Calculated properties

compound & symmetry & functional & remark & energy of mixing ΔE$_{mix}$ (reference states: MgCd$_2$SSe$_2$ and MgZn$_2$SSe$_2$, both in space group Cmc21) [meV/atom] \\
\hline
MgZnCdSSe2 & Cc & WC & doubtful: it includes the strain energy of another functional's geometry & 0.517 \\